a-InGaZnO$_4$ (cooling rate 3 K/ps), Ga atom (bonded to 5 O; 3.29 Å from the defect) at an O vacancy holding one H (charge +1; as H on metal; the missing O was bonded to 1 Ga and 2 Zn; nearest metals Ga at 1.5 Å, Zn at 2.0 Å, Zn at 2.6 Å, Ga at 2.9 Å and Ga at 2.9 Å) by r2SCAN meta-GGA (remark: such values missed their lab check; a learned potential made the glass; includes a lasting rearrangement of the glass) => quadrupole coupling C_Q of ⁷¹Ga -7.5 MHz, field-gradient asymmetry η 0.57